At the ωB97X-D3(BJ) level, the homogeneous gas reaction in which YCl$_3$ and SiH$_2$I$_2$ swap ligands to yield YCl$_2$I and SiH$_2$ClI shows a singlet TS entropy relative to isolated reactants (T = 298 K, p = 1 bar) of -170.2 J/(mol K) and a zero-point vibrational energy contribution to the enthalpy of activation from separated reactants along the singlet path of 2.9 kJ mol⁻¹.